Calculated properties

## Ce5P4S (Immm)
DFT-HSE06 results
remark: doubtful
average volume per atom: 26.1 Å³/atom

## hexagonal Lu₃O (P6₃/mcm)
DFT-PBEsol results
average volume per atom: 20.7 Å³/atom

## CsHgAlF6 (P312)
PET-MAD-S 1.6 (machine-learned potential) results
C44: 13.43 GPa
polycrystalline Poisson's ratio ν (Hill average): 0.362
vL (polycrystal): 3.243 km/s
transverse sound velocity vt of the polycrystalline aggregate: 1.506 km/s
θD from the mean sound velocity: 188.8 K

## cubic Y₂AuMg (Fm3̄m), under biaxial strain of -1% in the (111) plane
DFT-PBEsol results
DOS within ~0.2 eV of EF: 0.867 states/eV per atom
Fermi velocity averaged over the Fermi surface: 3.276 10⁵ m/s
ΔE vs. the undeformed cell: 1.618 meV atom⁻¹
average in-plane stress (tensile positive): -1.179 GPa

## orthorhombic OsIn₂ (Fddd)
DFT-PBEsol results
formation energy: 0.34 eV atom⁻¹

## tetragonal SrAg₄ (I4/mmm)
DFT-PBEsol results
softest optical mode frequency at q = 0 (negative if unstable): 61.47 1/cm

## U3O8 (P-31m)
DFT-r2SCAN results
remark: doubtful
DOS within ~0.4 eV of EF: 0.501 states/eV per atom
spin polarisation of the electronic states near the Fermi level: 87.09 %

## Cu2ZnSnS4 (I-4)
DFT-HSE06 results
calculated Eg: 1.49 eV